First-principles data

compound & functional & result \\
\hline
cubic BaF$_2$(111)/hexagonal WS$_2$(0001) heterojunction & r²SCAN+rVV10 with HSE06 band edges & band offset VBM(BaF$_2$) − VBM(WS$_2$) -3.95 eV; band offset CBM(BaF$_2$) − CBM(WS$_2$) 3.38 eV \\
trigonal GeO$_2$(10$\bar{1}$0)/monoclinic NiPS$_3$(001) heterojunction & r²SCAN+rVV10 with HSE06 band edges & band offset VBM(GeO$_2$) − VBM(NiPS$_3$) -2.78 eV; band offset CBM(GeO$_2$) − CBM(NiPS$_3$) -0.342 eV \\